First-principles data

When Al(N(CH3)3) adsorbed on Rh(111) precovered with 9.9 AlCl per nm² (1.01 nm² cell) is calculated with rev-vdW-DF2 (remark: an adsorbed state may be short-lived), the length of the Al–N bond in the adsorbed state is 2.11 Å and the longest C-N bond length in the adsorbate is 1.50 Å.